{"compound": "pristine GaN (101̄0) facet", "system": "surface Ga atom (bonded to 3 N, and to C of the adsorbate; 0.1 Å above the adsorbate-free surface's top heavy atom) beside intact adsorbed C2H4, 1.01 nm⁻² coverage", "method": "r2SCAN on r2SCAN+rVV10 geometries", "initial-state Bader charge of Ga (no core hole) [e]": 1.49, "Ga Bader charge (core-hole state, incl. hole charge) [e]": 1.77}
{"compound": "amorphous In-Ga oxide (In:Ga = 3:1)", "system": "In atom (bonded to 6 O; to 7 O without the defect; 2.60 Å from the defect) at interstitial H (charge -1; as a hydroxyl; nearest metals In at 2.5 Å, In at 2.5 Å, In at 2.6 Å, In at 2.8 Å and In at 3.2 Å)", "method": "DFT-r2SCAN", "remark": "not checked against measurements; a learned potential made the glass; metals trap two of the electrons, and in HSE06 such forms are almost never as stable as charge +1; includes a lasting rearrangement of the glass; without the cell's charged background, about 0.2 eV higher per unit of positive charge; with the core hole its sign may differ", "initial-state contribution to the In 1s binding energy shift from the average over In atoms in the defect-free film [eV]": -0.66, "initial-state contribution to the In 1s binding energy shift, referenced to the same atom with no defect present [eV]": -0.84}
{"compound": "diffusion of the interstitial F along the (101)[010] symmetric tilt grain boundary in θ-CuAl2", "method": "DFT-PBEsol", "remark": "not checked against measurements; a lower structure of the clean boundary exists", "E_segr vs the same defect in bulk CuAl₂ (<0 = bound) [eV]": -0.47}
{"compound": "hydroxylated MgO(111), with 13.1 bridging OH per nm², after adsorbing 6.6 HCl per nm²", "system": "reaction HCl(g) → HCl(surface, split or whole), 0.92 nm² cell", "method": "r2SCAN+rVV10", "remark": "not checked against measurements; a rebuilt layer, which a real surface needn't reach", "mean energy of reaction for building up this coverage from zero [eV]": -0.86, "average reaction energy from 4.4 per nm² to this coverage [eV]": -0.87}
{"compound": "Si dangling bond (backed by two Si and one O) near the interface of SiO2 on Si(001) under 1.5% biaxial tension", "system": "0.7 Å into the Si from interface 2, total charge 0, reaction: Si• + H2 → Si-H + H", "method": "DFT-HSE06", "remark": "one path at one site in one model; this method missed its lab check", "asymptotic reaction energy (separated reactants to separated products) [eV]": 1.17}
{"compound": "third transition state in the aqueous cleavage of the Si-Si bond of Si(OSiH3)2(SiH3)-SiH3 (a cluster model of silicon under its native oxide) by F⁻", "system": "3 further explicit waters, etchant at 1 mol/L, associative path; at this point: Si-O forms", "method": "ωB97M-V/SMD//B3LYP-D4", "charge of the central Si in Knizia's intrinsic atomic orbital scheme [e]": 1.52, "leaving Si atom charge (IAO) [e]": -0.29, "Wiberg bond index (WBI) for the incipient Si–O bond": 0.22}
{"compound": "Zn diffusion along the Σ13 (320)[001] symmetric tilt grain boundary in fcc Cu", "method": "RPBE", "remark": "the same calculation in r2SCAN missed its lab check", "sum of migration energy along [001] and any defect formation energy [eV]": 0.70, "sum of migration energy along [23̄0] and any defect formation energy [eV]": 1.23}
{"compound": "the gas-phase oxidative addition Ru(cymene) + CH3OH → RuH(cymene)(CH3O)", "system": "cymene: p-cymene", "method": "r2SCAN-D4//ωB97X-D3(BJ) (ωB97X-V for some structures)", "remark": "the same calculation in ωB97M-V missed its lab check on activation energies", "activation enthalpy at 298 K relative to the separated reactants on the singlet surface [kJ/mol]": -42.8}